Simulation summary

r2SCAN+rVV10 predicts that CsTbZnSe3 [#63] has a Cs 5p PDOS per atom integrated over occupied states of 6.0, a band center ε_5p − E_VBM of occupied Cs states of -7.92 eV, a Tb 5d PDOS per atom integrated over occupied states of 1.9, a Zn 3d PDOS per atom integrated over occupied states of 10, a band center ε_3d − E_VBM of occupied Zn states of -6.42 eV and a Se 4p PDOS per atom integrated over occupied states of 4.9.

r²SCAN gives Sr2ZnRhO6 [R-3] a Zn 3d PDOS per atom integrated over occupied states of 9.9, a band center ε_3d − E_VBM of occupied Zn states of -4.59 eV, a Rh 4d PDOS per atom integrated over occupied states of 6.5, a band center ε_4d − E_VBM of occupied Rh states of -4.77 eV, an O 2p PDOS per atom integrated over occupied states of 5.1 and a band center ε_2p − E_VBM of occupied O states of -2.19 eV.

r²SCAN predicts that ScZr5Ru4 [P4/mmm] has a Sc 3d PDOS per atom integrated over occupied states of 1.8, an EF-referenced center of mass of the occupied Sc 3d partial DOS of -1.24 eV, a Zr 4d PDOS per atom integrated over occupied states of 2.9, an EF-referenced center of mass of the occupied Zr 4d partial DOS of -2.61 eV, a Ru 4d PDOS per atom integrated over occupied states of 7.4 and an EF-referenced center of mass of the occupied Ru 4d partial DOS of -2.80 eV.

r²SCAN predicts that Y4Si7 [#25] has an Y 4d PDOS per atom integrated over occupied states of 2.3, an EF-referenced center of mass of the occupied Y 4d partial DOS of -2.85 eV, a Si 3p PDOS per atom integrated over occupied states of 2.9 and an EF-referenced center of mass of the occupied Si 3p partial DOS of -4.10 eV.